Simulation summary

Compound  Space group  Method  Result
Cs2KUBr6  Fm-3m  r²SCAN+U  sizes of spin moments (with spin-orbit coupling, U) 2.67 μB; net spin moment (with spin-orbit coupling) 2.90 μB per formula unit
BaLaBiNiO6  P1  r²SCAN+U  sizes of spin moments (with spin-orbit coupling, Ni) 1.67 μB
PaGeSe3  Pmc2_1  r²SCAN+rVV10  sizes of spin moments (with spin-orbit coupling, Pa) 0.65 μB
VMoPt2  Cmmm  DFT (r2SCAN)  sizes of spin moments (with spin-orbit coupling, V) 1.31 μB; sizes of spin moments (with spin-orbit coupling, Mo) 0.34 μB
Gd2ZnSb4  P-4m2  r²SCAN+rVV10  sizes of spin moments (with spin-orbit coupling, Gd) 7.08 μB
CrFe2SnC  C2/m  DFT (r2SCAN)  sizes of spin moments (with spin-orbit coupling, Cr) 2.25 μB; sizes of spin moments (with spin-orbit coupling, Fe) 2.40 μB
TlMgVBr6  C2  r²SCAN+U+rVV10  sizes of spin moments (with spin-orbit coupling, V) 1.86 μB; net spin moment (with spin-orbit coupling) 2.00 μB per formula unit
Hf3Mn2Fe7  R-3m  DFT (r2SCAN)  sizes of spin moments (with spin-orbit coupling, Mn) 3.08 μB; sizes of spin moments (with spin-orbit coupling, Fe) 2.39 μB